First-principles data

Interstitial Mo in 4H-SiC (P63mc) (net spin 3 μB at charge +3 and 2 μB at charge +2) was studied in r2SCAN meta-GGA (remark: the spin is unsure; such energies were too low in their lab check), where its E_em^vert (e⁻ capture, initial q = +3) equals 2.23 eV and its vertical excitation energy from the VBM to the defect level, initial charge state +3 equals 0.37 eV.
Interstitial Ir in monoclinic HfO2 (P21/c) (net spin 1 μB at charge +2 and 0 μB at charge +1) was studied in r2SCAN meta-GGA (remark: the host also self-traps holes; such energies were too low in their lab check), where its classical (Franck-Condon) emission energy for radiative hole capture at charge +1 equals 0.75 eV and its vertical excitation energy from the VBM to the defect level, initial charge state +2 equals 2.56 eV.
An As dopant on an O site in β-Ga2O3 (C2/m) (3-coordinate O site, mean O–Ga bond length 1.87 Å, spin-only moments 1 μB (charge +2) and 0 μB (charge +1), charge +2 in a higher-lying local minimum) was studied in r2SCAN meta-GGA (remark: one charge is never the lowest (negative U); such energies were too low in their lab check), where its E_em^vert (e⁻ capture, initial q = +2) equals 1.48 eV.
A vacancy of Si next to a vacancy of Si in diamond cubic Si (Fd-3m) (net spin 0 μB at charge 0 and 1 μB at charge -1) was studied in r2SCAN meta-GGA (remark: may be a broken-symmetry spin state; the spin is unsure; such energies were too low in their lab check), where its E_em^vert (e⁻ capture, initial q = 0) equals 0.14 eV, its vertical absorption energy for exciting an electron from the defect at charge -1 to the conduction band equals 0.43 eV, its classical (Franck-Condon) emission energy for radiative hole capture at charge -1 equals 0.35 eV and its vertical excitation energy from the VBM to the defect level, initial charge state 0 equals 0.64 eV.
A Ni dopant on a Si site in zinc-blende SiGe (F-43m) (ordered-alloy cell, N↑ − N↓ equivalent to 1 μB with defect charge -1 and 2 μB with defect charge -2) was studied in HISS (remark: the spin is unsure; such values missed their lab check), where its E_em^vert (e⁻ capture, initial q = -1) equals 0.49 eV, its vertical absorption energy for exciting an electron from the defect at charge -2 to the conduction band equals 0.72 eV, its classical (Franck-Condon) emission energy for radiative hole capture at charge -2 equals 0.63 eV and its vertical excitation energy from the VBM to the defect level, initial charge state -1 equals 0.86 eV.
Within DD-r2SCAN, a Pt dopant on a Hf site in monoclinic ZrHfO4 (Pc) (spin-polarized, total moment 1 μB at charge state -1 and 0 μB at charge state -2, not the lowest-energy structure but a metastable one at charge state -1) (remark: such values missed their lab check) is found to have an E_em^vert (e⁻ capture, initial q = -1) of 2.56 eV and a vertical absorption energy for exciting an electron from the defect at charge -2 to the conduction band of 4.99 eV.
Within r2SCAN meta-GGA, a Pt interstitial defect in wurtzite GaN (total spin moment of 0 μB in the +2 charge state and 1 μB in the +1 charge state) (remark: such energies were too low in their lab check) is found to have an E_em^vert (e⁻ capture, initial q = +2) of 1.46 eV and a vertical excitation energy from the VBM to the defect level, initial charge state +2 of 0.91 eV.
Within HSE06 hybrid DFT, a N vacancy in wurtzite AlN (total spin moment of 1 μB in the +2 charge state and 0 μB in the +1 charge state) (remark: such energies were too low in their lab check) is found to have an E_em^vert (e⁻ capture, initial q = +2) of 3.42 eV and a vertical excitation energy from the VBM to the defect level, initial charge state +2 of 2.17 eV.
Within HISS, Cu on Si's site in alpha-quartz SiO2 (P3221) (net spin 4 μB at charge +1 and 3 μB at charge 0) (remark: the same atoms are lower as another defect; a lower electronic state was found; such values missed their lab check) is found to have an E_em^vert (e⁻ capture, initial q = +1) of 6.32 eV, a vertical absorption energy for exciting an electron from the defect at charge 0 to the conduction band of 8.89 eV, a classical (Franck-Condon) emission energy for radiative hole capture at charge 0 of 0.08 eV and a vertical excitation energy from the VBM to the defect level, initial charge state +1 of 2.65 eV.
Within HISS, a Se dopant on an O site in α-Al2O3 (total spin moment of 0 μB in the +4 charge state and 1 μB in the +3 charge state) (remark: it has rearranged away from the named sites; one charge is never the lowest (negative U); an unsure charge correction; such values missed their lab check) is found to have an E_em^vert (e⁻ capture, initial q = +4) of 3.34 eV, a vertical absorption energy for exciting an electron from the defect at charge +3 to the conduction band of 7.81 eV, a classical (Franck-Condon) emission energy for radiative hole capture at charge +3 of 1.64 eV and a vertical excitation energy from the VBM to the defect level, initial charge state +4 of 6.10 eV.
A Pd dopant on a Si site in β-Si3N4 (total spin moment of 1 μB in the -3 charge state and 0 μB in the -4 charge state) was studied in DD-r2SCAN (remark: an unsure charge correction; such values missed their lab check), where its E_em^vert (e⁻ capture, initial q = -3) equals 0.20 eV, its vertical absorption energy for exciting an electron from the defect at charge -4 to the conduction band equals 3.01 eV, its classical (Franck-Condon) emission energy for radiative hole capture at charge -4 equals 3.95 eV and its vertical excitation energy from the VBM to the defect level, initial charge state -3 equals 6.75 eV.
Within DD-r2SCAN, a N dopant on an O site in B4 ZnO (total spin moment of 2 μB in the +3 charge state and 1 μB in the +2 charge state) (remark: one charge is never the lowest (negative U); such values missed their lab check) is found to have an E_em^vert (e⁻ capture, initial q = +3) of 0.62 eV, a vertical absorption energy for exciting an electron from the defect at charge +2 to the conduction band of 3.33 eV and a vertical excitation energy from the VBM to the defect level, initial charge state +3 of 2.73 eV.
Within HISS, a Te dopant on an O site in monoclinic ZrO2 (O sublattice position coordinated by 3 Zr atoms, mean separation 2.09 Å, total spin magnetization 0 μB (charge state +8), 1 μB (charge state +7)) (remark: it has rearranged away from the named sites; one charge is never the lowest (negative U); an unsure charge correction; such values missed their lab check) is found to have an E_em^vert (e⁻ capture, initial q = +8) of 1.21 eV and a vertical absorption energy for exciting an electron from the defect at charge +7 to the conduction band of 6.12 eV.
Within HSE06 hybrid DFT, an O vacancy in A-type La2O3 (O sublattice position coordinated by 6 La atoms, mean separation 2.73 Å, total spin magnetization 1 μB (charge state +1), 0 μB (charge state 0)) (remark: such energies were too low in their lab check) is found to have an E_em^vert (e⁻ capture, initial q = +1) of 0.47 eV and a vertical absorption energy for exciting an electron from the defect at charge 0 to the conduction band of 1.76 eV.
Within DD-r2SCAN, a Se dopant on an O site in monoclinic ZnGaInO4 (P2/m) (ordered cation arrangement, at the O site with 1 Ga and 3 In nearest neighbours, mean distance 2.15 Å, net magnetization 1 μB in charge state +3 and 0 μB in charge state +2, metastable structure in charge state +2) (remark: it has rearranged away from the named sites; one charge is never the lowest (negative U); an unsure charge correction; such values missed their lab check) is found to have an E_em^vert (e⁻ capture, initial q = +3) of 1.11 eV, a vertical absorption energy for exciting an electron from the defect at charge +2 to the conduction band of 4.00 eV, a classical (Franck-Condon) emission energy for radiative hole capture at charge +2 of 0.08 eV and a vertical excitation energy from the VBM to the defect level, initial charge state +3 of 2.97 eV.